r2SCAN predicts that the (110) surface of HfZn (Pm-3m) (remark: on (110), with the saddle 0.96 eV below the gas) has an energy barrier for dissociating gaseous N₂ on the surface (r²SCAN) of 0.00 eV. r2SCAN gives a L12 Ir₃Ta(111) slab (Pm-3m) (remark: on (111), next to Ir) a CH₄ dissociation barrier relative to the adsorbed molecule at the r2SCAN level of 0.69 eV, an energy barrier for dissociating gaseous CH₄ on the surface (r²SCAN) of 0.619 eV and a r2SCAN TS energy for CH₄ dissociation relative to the gas-phase molecule and clean surface of 0.62 eV. r2SCAN predicts that Ac₄Pt₃Te (P6₃/mmc) has a theoretical density of 10.41 g cm⁻³, an E_hull (compound itself excluded from the hull) of -2 meV atom⁻¹, an atomisation energy per atom of 5.59 eV/atom and an electronic density of states at the Fermi level N(E_F) of 0.18 per eV per atom. r2SCAN gives a FeGeNb(001) slab (P-62m) a surface energy of 2.3 J/m².